First-principles data

Calculations on a Zn atom (bonded to 4 O; 3.45 Å from the defect) at interstitial H (charge -1; as H on metal; nearest metals Zn at 1.6 Å, Zn at 1.7 Å, Ga at 3.3 Å, Zn at 3.4 Å and Zn at 3.5 Å) in amorphous Ga-Zn-O with Ga:Zn = 1:5 with DFT (r2SCAN) (remark: not checked against measurements; a learned potential made the glass; usually not the lowest form at this charge; includes a lasting rearrangement of the glass; without the cell's charged background, about 0.2 eV higher per unit of positive charge; with the core hole its sign may differ) yield an initial-state Zn 1s binding energy relative to the average for zinc in the defect-free film of -0.01 eV and a Zn 1s binding energy shift without final-state effects, relative to the same atom in the absence of the defect of 0.36 eV.